Computed values

a-In-Ga-O (cation ratio In:Ga = 1:1), O atom (bonded to 1 In and 2 Ga; 2.48 Å from the defect) at an O vacancy holding one H (charge -1; as H on metal; the missing O was bonded to 2 In and 1 Ga; nearest metals Ga at 1.5 Å, In at 1.8 Å, In at 2.3 Å, Ga at 3.0 Å and Ga at 3.3 Å) / HSE06 on r2SCAN geometries (remark: such values missed their lab check; a learned potential made the glass; it may ionize in a larger cell; metals trap two of the electrons, and in HSE06 such forms are almost never as stable as charge +1) / ¹⁷O quadrupolar coupling constant C_Q 4.15 MHz
Zn at the fcc Cu Σ13(510)[001] STGB, substituting for Cu, 3.07 solute atoms per nm² / PBEsol + Landauer transport (remark: the same calculation in r2SCAN missed its lab check on pure metals' clean boundaries; may not be converged) / RA_doped − RA_clean -0.004 fΩ m² / resistance-area product 0.108 fΩ m² / average probability of electron reflection 10.9 % / specific Landauer conductance (per unit area) 1.010 ×10¹⁵ S/m²
m-zirconium dioxide, substitutional germanium impurity at the zirconium site complexed with a substitutional germanium impurity at the zirconium site (Ge_Zr–Ge_Zr), charge +1, spin 1/2, about Ci symmetry, nucleus: Zr with 7 O at 2.03 to 2.44 Å, 3.92 Å from the atom with the most spin, mean of 2 alike / DD-PBE0 on HSE06 geometries (remark: the isotropic part is numerically unsure by about 3 MHz; the isotropic part lacks core polarization) / isotropic component of the ⁹¹Zr hyperfine tensor -1.42 MHz
all-amorphous Al2O3-on-SiO2 stack, O atom (bonded to 3 Al at 1.78 to 1.88 Å; 2.6 Å from the defect's centre; 5.4 Å into the amorphous Al2O3 from the interface) at an O vacancy (charge -2; 5.2 Å into the amorphous Al2O3 from the interface) in a stack / PBEsol ΔSCF on HSE06 geometries (remark: atoms' shifts narrowly missed their lab check; one small model of the interface) / O 1s core-level shift relative to the same atom in the defect-free structure -0.90 eV / O 1s initial-state shift referenced to the same atom without the defect -0.54 eV / screening part of the defect-induced O 1s core-level shift (same atom, with vs. without the defect) -0.36 eV
Hf0.5Zr0.5O2 (polar orthorhombic Pca2₁) doped with Be on 3.12% of the cation sublattice and charge-balanced by vacancies on 1.56% of O sites, clamped to the polar phase's (111) plane at -2% biaxial strain, in its own lowest orientation, one quasi-random Zr16Hf15BeO63 cell / DFT (LDA) (remark: not checked against measurements) / pseudocubic short-axis length 4.959 angstrom / bpc (apc ≤ bpc ≤ cpc) 4.990 angstrom / long-axis lattice parameter of the pseudocubic cell 5.157 angstrom
a-SiO2 of ordinary density, built by bond switching, containing one interstitial Ag atom, charge -1, Fermi level at mid-gap, mean over cells' lowest sites / r2SCAN+rVV10 on r2SCAN geometries (remark: not checked against measurements; the glass is a bond-switching model) / solution energy with bulk silver as the reference state 4.10 eV / solution energy relative to a free Ag atom 0.93 eV
dissociation of adsorbed Mo(C6H6)2 to adsorbed Mo(C6H6) and C6H6 on the Mo(321) surface with CO preadsorbed at a coverage of 6.6 nm⁻², 1.67 nm² cell / harmonic transition-state theory on r2SCAN+rVV10//rev-vdW-DF2 (remark: the same calculation in rev-vdW-DF2 missed its lab check on clean surfaces' barriers; the saddle has no imaginary mode on a rigid slab; a lower path may have been missed; may be too fast, as any rise to the separated fragments isn't counted) / common logarithm of the reaction probability per surface collision from the gas phase at 300 °C, layer blocking not included 0.0
freestanding (010)-oriented nonpolar Pbcn HfO2 thin film with a thickness of 6 cation layers, indexed on a 4.9 × 5.7 × 5.2 Å cell, with 1 H2O taken up on each face per 25 Å² cell / one-shot HSE06 on r2SCAN+rVV10 orbitals and geometries (remark: this method missed its lab check; it may have no barrier to the lower form; sensitive to the arrangement of H; only metastable; the k-mesh can miss a band edge) / ionization energy (IE) from the bulk VBM to the mean vacuum level of the two faces 8.01 eV
gaseous WCl(OH), name: chloro(hydroxo)tungsten / G0W0@ωB97X-D3(BJ)//ωB97X-D3(BJ) (remark: not checked against measurements; a ground state's spin is unsure) / EB of occupied level 7 (numbered from the HOMO, degenerate levels grouped) 19.0 eV / EB of occupied level 8 (numbered from the HOMO, degenerate levels grouped) 25.0 eV / EB of occupied level 9 (numbered from the HOMO, degenerate levels grouped) 31.6 eV
amorphous In-Ga-Zn oxide (In:Ga:Zn = 2:1:3), In atom (bonded to 5 O; to 6 O without the defect; 2.37 Å from the defect) at an O vacancy holding one H (charge +1; as H on metal; the missing O was bonded to 2 In and 2 Zn; nearest metals Zn at 2.0 Å, In at 2.1 Å, In at 2.4 Å, Zn at 2.5 Å and Zn at 3.5 Å) / HSE06 on r2SCAN geometries (remark: such values missed their lab check, which had only other elements; a learned potential made the glass) / nuclear quadrupole interaction constant C_Q(¹¹⁵In) 217 MHz
attack of H2O2 on the Si-N bond of the silicon nitride model cluster Si(OH)3-N(SiH3)2 in aqueous solution, cleaving it with the O-O bond of H2O2 preserved, 3 further explicit waters, etchant at 1 mol/L, associative path / ωB97M-V/SMD//B3LYP-D4 (remark: this method missed its lab check; the change with temperature is unreliable; ωB97M-V's Si-N barriers are far below those from measured etch rates) / ΔG‡(80 °C, largest rise from reactants or any earlier minimum) 114.9 kJ mol⁻¹ / log₁₀(k_TST/s⁻¹) per bond (80 °C, [etchant] = 1 M) -4.1
the gas-phase abstraction VCl4 + CH3 → VCl3 + CH3Cl / ωB97M-V//ωB97X-D3(BJ) (remark: this method missed its lab check on activation energies) / activation enthalpy at 298 K relative to the separated reactants on the triplet surface 12.6 kJ mol⁻¹
SiO2 on Si(111), Si atom (bonded to 4 Si at 2.31 to 2.35 Å; 4.0 Å from the defect's centre; 4.2 Å into the Si from the interface) at a Si vacancy (charge -1; spin moment 1 μB; 0.9 Å into the Si from the interface) in a stack / PBEsol ΔSCF on HSE06 geometries (remark: atoms' shifts narrowly missed their lab check; one small model of the interface; the carrier is trapped on other atoms nearby; the frozen core made Si's shifts 12% too large in test molecules) / final-state relaxation part of the Si 2p chemical shift vs. the average line inside defect-free silicon 0.03 eV
α-aluminum oxide (#167), substitutional platinum impurity at the aluminum site (Pt_Al), net spin 1 μB at charge 0 and 2 μB at charge -1 / DD-r2SCAN (remark: from an extrapolated curve; such barriers missed their lab check, and real ones can be far lower) / classical activation energy for hole capture at charge -1, from the CC diagram 2.46 eV
amorphous In-Ga-Zn oxide (In:Ga:Zn = 5:1:3), Zn atom (bonded to 4 O; 3.90 Å from the defect) at an O vacancy holding one H (charge +1; as H on metal; the missing O was bonded to 4 In; nearest metals In at 2.0 Å, In at 2.0 Å, In at 2.3 Å, In at 3.6 Å and In at 3.6 Å) / HSE06 on r2SCAN geometries (remark: such values missed their lab check; a learned potential made the glass) / ⁶⁷Zn quadrupole coupling constant (C_Q) 14.7 MHz
W (tungsten) (#229), (322) face, unreconstructed, vicinal to (211) / DFT-PBEsol (remark: not checked against measurements) / surface energy per unit area 3.9 J/m^2 [experimental value: W (Im-3m): mean surface energy = 2.9 J/m² (crystal-vapour)]
α-cristobalite SiO2(101) with 2.4 trimethylsilyl ether groups/nm² and 2.4 OH/nm², one impact of a neutral 25 eV Ar atom, incident along the normal, on a line that passes 1.79 Å from H 0.4 Å above the top and 1.19 Å from H 0.1 Å below the top, slab at 0 K, depths below the host's highest atom, negative above it / r2SCAN molecular dynamics (remark: one trajectory, not a mean) / projectile depth at 368.7 fs -3.06 angstrom
aqueous [TeOF5(OH)]²⁻ + 2 H⁺ + 2 e⁻ → [TeF5(OH)]²⁻ + H2O / LC-ωPBE-D3(BJ)/SMD//B3LYP-D4 with no outer waters (remark: the same calculation in ωB97M-V/SMD missed its lab check; the method's mean absolute error on like measurements is 0.44 V) / E°_red (vs. SHE) 1.23 V
amorphous InGaZnO4 network, reaction Ga-O + H2O → Ga-OH + H-O of one molecule with one Ga-O bond, at one 1.87 Å bond picked as typical, with the attacked Ga bonded to 5 O, and the leaving O to 1 Ga, 2 Zn and 1 In at angles of 103°, 106° and 131° to the bond / transition-state theory on r2SCAN+rVV10 (remark: not checked against measurements; a learned potential made the glass; other bonds change too; the search is unsure in glasses with a metal; rough, as the saddle's unstable mode wasn't resolved; the attacked bond doesn't fully break; no tunnelling or back reaction) / log10 per-bond rate (s⁻¹, equilibrated with 1 bar of gas, 400 °C) -3.1 / log10 per-bond rate (s⁻¹, equilibrated with 1 bar of gas, 900 °C) 0.0
CH3 on Si-terminated C54 TiSi2(111) with preadsorbed CH3CH(CH3)O (4.4 nm⁻²), 1.36 nm² cell / rev-vdW-DF2 (remark: the surface itself rearranges; the layer rearranges into a higher form than its reference, and a lower one may exist; an adsorbed state may be short-lived; the layer has a lower arrangement that the search missed; the search may have missed a lower arrangement of the layer) / minimum adsorbate–surface C–Si distance 1.90 angstrom / carbon–hydrogen bond length in the adsorbate 1.10 angstrom
diamond cubic silicon (#227), sulfur at a substitutional site complexed with selenium at a substitutional site (S_Si–Se_Si), in its lowest form at each charge / DFT-HSE06 / (+1/0) charge transition level above the VBM at -1.5% hydrostatic volume change 1.003 eV / (+1/0) charge transition level above the VBM at +1.5% hydrostatic volume change 1.037 eV / charge transition level ε(+1/0) relative to the VBM at -2% biaxial strain in the (001) plane, most favorable defect orientation 0.849 eV / CTL (+1/0) from the valence band edge at -1% strain, [110] uniaxial loading, most favourable orientation 0.949 eV / CTL (+1/0) from the valence band edge at +1% strain, [110] uniaxial loading, most favourable orientation 1.008 eV
O2 adsorbed on amorphous Ta2O5 with 4.7 OH per nm², coverage 0.79 per nm², intact / r2SCAN+rVV10 (remark: not checked against measurements; one small patch, and a learned potential made the glass; the surface is metastable, as it has a lower form) / adsorption energy, negative when adsorption is favourable -0.22 eV
amorphous phase of In-Ga-Zn-O with 1:3:6 cation stoichiometry, Zn atom (bonded to 4 O at 1.90 to 2.05 Å), defect-free, quenched sample 5 / HSE06 on r2SCAN geometries (remark: such values missed their lab check; a learned potential made the glass; the sign means little, as η is near 1) / ⁶⁷Zn quadrupole coupling constant (C_Q) 18.1 MHz
β-Si3N4 (P63/m), Tc on Si's site, charge -2, spin 1/2, about C1 symmetry, nucleus: Si with 4 N at 1.65 to 1.76 Å, 3.03 Å from the atom with the most spin / DD-PBE0 on HSE06 geometries (remark: the isotropic part lacks core polarization) / isotropic hyperfine interaction with the ²⁹Si nucleus -34.4 MHz / ²⁹Si anisotropic hyperfine parameter b (with A∥ = a + 2b) -1.34 MHz
ordered Hf0.5Zr0.5O2 (#7), substitutional yttrium impurity at the hafnium site complexed with a hydrogen interstitial defect (Y_Hf–H_i), polar orthorhombic phase, Hf and Zr in alternate (001) planes, charge +1, spin 1/2, about C1 symmetry, nucleus: Hf with 7 O at 2.07 to 2.16 Å and 1 H at 2.42 Å, 3.22 Å from the atom with the most spin / r2SCAN on HSE06 geometries / N↑ − N↓ in the atom's Voronoi cell -0.005 electrons
Ru atom dissolved interstitially in amorphous In2O3, charge 0, mean over cells' lowest sites / r2SCAN+rVV10 on r2SCAN geometries (remark: not checked against measurements; a learned potential made the glass; charge or spin leaves the guest in some cells) / solution energy with bulk ruthenium as the reference state 0.52 eV
oxidation of the Si-C linkage of Si(OH)F2-CH2SiH3 (a SiC or SiCO cluster model) by H2O2 in aqueous solution, 3 further explicit waters, etchant at 1 mol/L, multistep oxidation / ωB97M-V/SMD//B3LYP-D4 (remark: this method missed its lab check; the change with temperature is unreliable; probably too high, as this functional overestimates saddles with a long O-O bond) / ΔG‡(80 °C, largest rise from reactants or any earlier minimum) 145.7 kJ mol⁻¹ / log₁₀(k_TST/s⁻¹) per bond (80 °C, [etchant] = 1 M) -8.7
the reaction CH3CH(CH3)OH* → CH3CH(CH3)O* + H* on Rh(111) precovered with 3.0 CH2CHCH2 per nm², 1.01 nm² cell / rev-vdW-DF2 / oxygen-hydrogen distance in the activated complex (bond being broken) 1.51 angstrom / modulus of the imaginary harmonic frequency of the transition structure on a rigid slab 535 cm^-1 / Q_ads^TS (Bader, net) -0.33 e / zero-point vibrational energy correction to the forward reaction barrier -0.20 eV
clean platinum (111) surface, ordered monolayer of the phosphonic acid C12H27O3P (R-PO(OH)2 → RPO3* + H2, R = dodecyl), 4.28 molecules per nm², 2 per cell / rev-vdW-DF2 (remark: this kind of calculation missed its lab check; such tilts were far too large) / average inclination of the tails to the substrate normal 42 deg
diamond-cubic germanium (#227), boron interstitial defect (B_i), charge -1, no free-carrier scattering, 1e20 defects/cm³ / r2SCAN + T-matrix and Boltzmann transport (remark: this method missed its lab check on dopants that give free carriers; rough, as its electronic state depends on the k-points) / phonon thermal conductivity degradation (T = 300 K) 53 % / increase in inverse thermal conductivity at room temperature 19 m K/kW
O vacancy with one H inside, in amorphous InSbO (cation ratio In:Sb = 5:1), mean over sites, Fermi level at the conduction band minimum, against ½O2 and ½H2 / HISS (remark: a learned potential made the glass; not checked against measurements; some of its traps are shallow in r2SCAN, and may ionise in a larger cell) / E_form, charge state -1 4.22 eV
the reaction CHOH* → HCO* + H* on N-terminated ε-TaN(10-11) / optB88-vdW//rev-vdW-DF2 (remark: not checked against measurements) / energy change of the surface reaction, each species adsorbed on its own -2.00 eV